C6H4Cl2CuN2S (P21/m) was studied in r2SCAN+rVV10, where its high-frequency edge of the phonon DOS equals 3233 cm⁻¹, its average phonon frequency ⟨ω⟩ equals 876 cm⁻¹, its Debye temperature from the mean phonon frequency equals 1680 K, its largest phonon band gap equals 1545 cm⁻¹, its ZPE equals 162.9 meV atom⁻¹ and its specific heat c_v at 298 K equals 0.720 J/(g K).